Compound, Space group, System, Functional, Remark, Result
Ni₂PdPtFe₆, "P4mm, #99", "(110) surface, t_film = 3.7 Å", PBEsol, -, net magnetic moment 1.96 μB/atom
Co₃Ru₅, "P3m1, #156", -, PBEsol, -, lattice constant a 2.641 Å; lattice constant c 16.32 Å; density 11.49 g/cm³; mean distance to the nearest neighbour 2.521 Å; shortest distance between two atoms 2.423 Å
Ta₂Ti, "I4/mmm, #139", "(110) surface, t_film = 7.0 Å", HSE06, -, work function 4.93 eV
In₇PAs₄Sb₂, "P1, #1", "neutral As-on-In antisite defect (site 4 of 7), 28-atom host supercell, chemical potentials taken from the elemental phases", PBEsol, -, formation energy 1.55 eV
Ga₄NP₂As, "P3m1, #156", "(11-20) surface, t_film = 3.7 Å", r²SCAN+D3(BJ)+SOC, -, ionization energy 5.84 eV
Au₄PdSc, "C2/m, #12", "(010) surface, t_film = 17.3 Å", v2-sregTM, -, work function 4.82 eV
Al₃InP₃As, "Amm2, #38", "S at the P position (next to 3 Al and 1 In), sublattice concentration 1/12", r2SCAN, -, lattice constant a 3.960 Å; lattice constant b 8.036 Å; lattice constant c 11.19 Å; mean distance from the doped site to its 4 nearest neighbours 2.490 Å; change in volume per atom -0.343 %
InSbSe, "Cm, #8", "sheet, 1L nanosheet", r²SCAN+D3(BJ), -, formation energy -0.34 eV/atom
BaMgAg, P4/nmm, "(100) surface, 4.7 Å film", r²SCAN+SOC, doubtful: this method may have relaxed the cell to another structure than the given one, surface energy 0.51 J/m2
Cu₄Ni₄Sr₃, "I-42m, #121", "Co at the Cu position, sublattice concentration 1/12", r2SCAN, -, lattice constant a 7.392 Å; lattice constant c 7.388 Å; mean distance from the doped site to its 4 nearest neighbours 2.372 Å; change in volume per atom 0.148 %
Ir₂FeCr, "Pmm2, #25", -, r²SCAN+rVV10, -, density of states within about 0.4 eV of the Fermi level 0.893 states/eV per atom
GaAg₄Au, "Amm2, #38", "Ge at the Ga position, sublattice concentration 1/6", PBEsol, -, density of states within about 0.4 eV of the Fermi level 0.273 states/eV per atom
PtCs₂H₄, "P4₂/mnm, #136", "(100) surface, t_film = 15.2 Å", HSE12s, -, ionization energy 4.96 eV
stannite SnHgCu₂Te₄, -, "B at the Cu position, sublattice concentration 1/8", r²SCAN+SOC, doubtful: it includes the strain energy of another functional's geometry, substitution energy 3.06 eV
GaIn₅Mg₄, "P-1, #2", -, HSE06, -, calculated band gap 0.00 eV
Ti2Au3, P4/nmm, "(100) surface, 8.4 Å film", r2SCAN, -, density of states within about 0.2 eV of the Fermi level 0.737 states/eV per atom; spin polarisation near the Fermi level 6.05 %; largest spin moment on one atom 1.283 μB